A C atom (bonded to 2 H, N and C; C-N 1.46 Å, C-C 1.53 Å; one of 2 alike) of intact adsorbed Zr(NEtMe)4 on pristine p(2×2)-reconstructed Si(100) with buckled dimers (at a coverage of 0.42/nm²) was studied in PBEsol ΔSCF on r²SCAN+rVV10 geometries (remark: not checked against measurements; partly dissociated, with a bond stretched by over 18%), where its core-level C 1s binding-energy shift relative to C bonded to 2 H, N and C in gaseous Zr(NEtMe)4 equals -0.19 eV.